Computed values

We ran r2SCAN+rVV10 on Tl2SbCl5 (space group C2) and found that its mean atoms-in-molecules (AIM) charge on Tl is 0.77 e, its mean atoms-in-molecules (AIM) charge on Sb is 1.68 e and its mean atoms-in-molecules (AIM) charge on Cl is -0.64 e. When Tl4PbU3O12 (space group Im-3m) is calculated with DFT (r2SCAN), the mean atoms-in-molecules (AIM) charge on Tl is 0.78 e, the mean atoms-in-molecules (AIM) charge on Pb is 1.50 e, the mean atoms-in-molecules (AIM) charge on U is 2.98 e and the mean atoms-in-molecules (AIM) charge on O is -1.13 e. We ran DFT (r2SCAN) on W2Mn3Co (space group R-3m) and found that its mean atoms-in-molecules (AIM) charge on W is 0.20 e, its mean atoms-in-molecules (AIM) charge on Mn is 0.07 e and its mean atoms-in-molecules (AIM) charge on Co is -0.59 e. We ran DFT (r2SCAN) on KNa3Cd4F12 (space group Im-3) and found that its mean atoms-in-molecules (AIM) charge on K is 0.90 e, its mean atoms-in-molecules (AIM) charge on Na is 0.91 e, its mean atoms-in-molecules (AIM) charge on Cd is 1.49 e and its mean atoms-in-molecules (AIM) charge on F is -0.80 e.